compound & case & method & remark & result \\
\hline
hydroxylated m-HfO$_2$(-111) surface with terminal OH, bridging OH and H$_2$O coverages of 2.3, 2.3 and 2.3 nm⁻² & C atom (in C4H12NSi; bonded to 2 H, N and C; C-N 1.48 Å, C-C 1.52 Å) of the adsorbed product of the step O-H* + SiH2(NEt2)2 → O-SiH2(NEt2)* + HNEt2, adsorbed at a surface density of 0.76 × 10¹⁴ per cm² & r2SCAN+rVV10 & the product may have lower forms & shortest C–H bond 1.09 Å; distance from C to its farthest bonded H neighbor 1.10 Å; height along the surface normal, measured from the adsorbate-free slab's topmost heavy atom 1.7 Å \\
OH-terminated α-cristobalite SiO$_2$(101) bearing 4.9 single Si–OH groups per square nanometer & C atom (in a molecule with no bond to the surface; bonded to 3 H and N; one of 4 alike) of intact adsorbed SiH2(NMe2)2, adsorbed at a surface density of 0.61 × 10¹⁴ per cm² & r2SCAN+rVV10 & - & shortest C–H bond 1.09 Å; distance from C to its farthest bonded H neighbor 1.10 Å; C–N bond length 1.46 Å; height along the surface normal, measured from the adsorbate-free slab's topmost heavy atom 2.4 Å \\